Calculated properties

BeSiAs₂ (Pmc2₁); a fit to the RPA's screening (on r²SCAN's bands); inverse range of the screening 1.24 Å⁻¹
GaBe₂CuTe₄ (I4̄); a fit to the RPA's screening (on r²SCAN's bands); inverse range of the screening 1.20 Å⁻¹
CuAl5S8 (F-43m); a fit to the RPA's screening (on r²SCAN's bands); inverse range of the screening 1.30 Å⁻¹
MgPbSi₂O₆ (C2/c); a fit to the RPA's screening (on r²SCAN's bands); inverse range of the screening 1.38 Å⁻¹
NbLi₅O₅ (C2/m); a fit to the RPA's screening (on r²SCAN's bands); inverse range of the screening 1.34 Å⁻¹
Cd₄MgGe₂Te₄Se₃ (P3m1); a fit to the RPA's screening (on r²SCAN's bands); inverse range of the screening 1.13 Å⁻¹
Ru₄ThSb₁₂ (Im3̄); a fit to the RPA's screening (on r²SCAN's bands); inverse range of the screening 1.32 Å⁻¹
SnTiZrPbO₆ (R3m); a fit to the RPA's screening (on r²SCAN's bands); inverse range of the screening 1.38 Å⁻¹
Cs₂Te₂S (Pnma); a fit to the RPA's screening (on r²SCAN's bands); inverse range of the screening 1.13 Å⁻¹
Zn2HfTiN4 (Pc); a fit to the RPA's screening (on r²SCAN's bands); inverse range of the screening 1.42 Å⁻¹
potassium iodate (KIO₃) (R3c); a fit to the RPA's screening (on r²SCAN's bands); inverse range of the screening 1.30 Å⁻¹
wurtzite boron nitride; a fit to the RPA's screening (on r²SCAN's bands); inverse range of the screening 1.64 Å⁻¹
MgK₆Cl₈ (P6₃/mmc); a fit to the RPA's screening (on r²SCAN's bands); inverse range of the screening 1.25 Å⁻¹
GeSi₅ (Pmma); a fit to the RPA's screening (on r²SCAN's bands); inverse range of the screening 1.22 Å⁻¹
Al₂GaCu₃O₆ (P3̄m1); a fit to the RPA's screening (on r²SCAN's bands); inverse range of the screening 1.40 Å⁻¹
HgTiO3 (R-3c); a fit to the RPA's screening (on r²SCAN's bands); inverse range of the screening 1.47 Å⁻¹
Sn₂Sr₆NF (Fm3̄m); a fit to the RPA's screening (on r²SCAN's bands); inverse range of the screening 1.15 Å⁻¹
wurtzite magnesium telluride; a fit to the RPA's screening (on r²SCAN's bands); inverse range of the screening 1.09 Å⁻¹
AlAuZn₂Se₄ (I4̄2m); a fit to the RPA's screening (on r²SCAN's bands); inverse range of the screening 1.21 Å⁻¹
HgGa2Se2 (R-3m); a fit to the RPA's screening (on r²SCAN's bands); inverse range of the screening 1.18 Å⁻¹
tetragonal β-bismuth(III) oxide; a fit to the RPA's screening (on r²SCAN's bands); inverse range of the screening 1.29 Å⁻¹
BiAl₃In₂Sb₄ (R3m); a fit to the RPA's screening (on r²SCAN's bands); inverse range of the screening 1.12 Å⁻¹
AlMgPS (R3m); a fit to the RPA's screening (on r²SCAN's bands); inverse range of the screening 1.19 Å⁻¹
α-PbO2-type stannic oxide (Pbcn); a fit to the RPA's screening (on r²SCAN's bands); inverse range of the screening 1.45 Å⁻¹
Al₂ZnGeN₄ (Pmn2₁); a fit to the RPA's screening (on r²SCAN's bands); inverse range of the screening 1.40 Å⁻¹
zircon-type yttrium orthovanadate; a fit to the RPA's screening (on r²SCAN's bands); inverse range of the screening 1.39 Å⁻¹
sodium orthoniobate (Na₃NbO₄) (P2/c); a fit to the RPA's screening (on r²SCAN's bands); inverse range of the screening 1.35 Å⁻¹
PbCa₂S₃ (P3̄m1); a fit to the RPA's screening (on r²SCAN's bands); inverse range of the screening 1.24 Å⁻¹
InZn₂AgSe₄ (I4̄2m); a fit to the RPA's screening (on r²SCAN's bands); inverse range of the screening 1.19 Å⁻¹
Be₂SeS (I4̄2d); a fit to the RPA's screening (on r²SCAN's bands); inverse range of the screening 1.30 Å⁻¹
Sc₂LuNdO₆ (Pmc2₁); a fit to the RPA's screening (on r²SCAN's bands); inverse range of the screening 1.45 Å⁻¹
Ti3SeS5 (Pmn21); a fit to the RPA's screening (on r²SCAN's bands); inverse range of the screening 1.29 Å⁻¹